Computed values

vdW-DF2 run on orthorhombic Ru₃CuPtNi₇ (Pmmm, no. 47) (remark: doubtful: it includes the strain energy of another functional's geometry) finished: formation energy = 0.28 eV per atom
RPA@r2SCAN run on cubic CO₂ (Fm3̄m, no. 225) finished: formation energy = 2.42 eV per atom
LDA run on cubic BaGaO₃ (Pm3̄m, no. 221) finished: formation energy = -2.35 eV per atom
PBEsol run on Ag8Al2P (C2/m) finished: formation energy = 0.01 eV per atom
BEEF-vdW run on monoclinic TiPtAl₂ (P2₁/m, no. 11) (remark: doubtful: it includes the strain energy of another functional's geometry) finished: formation energy = -0.65 eV per atom
PET-OMat-S (machine-learned potential) run on trigonal ZrVI₆ (P3̄1m, no. 162) (remark: doubtful: it includes the strain energy of another functional's geometry) finished: formation energy = -0.92 eV per atom
PBEsol run on triclinic InSeO₃F (P1̄, no. 2) finished: formation energy = -1.44 eV per atom
PET-OMat-S (machine-learned potential) run on trigonal MoPt₃Si₅ (P3m1, no. 156) finished: formation energy = -0.33 eV per atom
r2SCAN run on tetragonal Pt₅CuAl₄ (P4/mmm, no. 123) finished: formation energy = -0.90 eV per atom
MACE-MPA-0 (machine-learned potential) run on cubic TaNi (Pm3̄m, no. 221) finished: formation energy = -0.08 eV per atom
r2SCAN run on orthorhombic CuCoSnSe₄ (Imma, no. 74) finished: formation energy = -0.36 eV per atom
PBEsol run on tetragonal Co₂NiGe₃ (P4/mmm, no. 123) finished: formation energy = -0.11 eV per atom
vdW-DF-cx run on cubic Sr₂NF (Fd3̄m, no. 227) (remark: doubtful: it includes the strain energy of another functional's geometry) finished: formation energy = -2.27 eV per atom
r2SCAN run on Hf10In6N (P-31m) finished: formation energy = -0.43 eV per atom
LAK run on monoclinic K₄Pb₄As₂SbP (Cm, no. 8) (remark: doubtful: it includes the strain energy of another functional's geometry) finished: formation energy = -0.43 eV per atom
PBEsol run on rhombohedral PtNiPb₂O₆ (R3, no. 146) (remark: doubtful) finished: formation energy = -0.84 eV per atom
PBEsol run on tetragonal CoPtNi₂Ag₄ (I4mm, no. 107) finished: formation energy = 0.28 eV per atom
r2SCAN+rVV10 run on trigonal VSn₃Se₅Te₃ (P3m1, no. 156) finished: formation energy = -0.37 eV per atom
r2SCAN+rVV10 run on Ti2Mo2AgCu5 (P4mm) (remark: doubtful: it includes the strain energy of another functional's geometry) finished: formation energy = 0.08 eV per atom
r2SCAN+rVV10 run on cubic Li₃MgO (Pm3̄m, no. 221) finished: formation energy = -0.80 eV per atom
r2SCAN run on CdSnAsP (P1) finished: formation energy = -0.16 eV per atom
TM run on orthorhombic Sc₄Y₃Te (Cmmm, no. 65) (remark: doubtful: it includes the strain energy of another functional's geometry) finished: formation energy = 0.14 eV per atom
HSE06 run on LuPd3Au (P-1) (remark: doubtful: it includes the strain energy of another functional's geometry) finished: formation energy = -0.78 eV per atom
TM run on hexagonal La₂PdNiPb₂ (P6̄m2, no. 187) finished: formation energy = -0.52 eV per atom